We ran r²SCAN on a (100) slab of NiRhLaSi₂ (P4/nmm, No. 129) (8.2 Å film) and found that its calculated band-gap energy is 0.00 eV.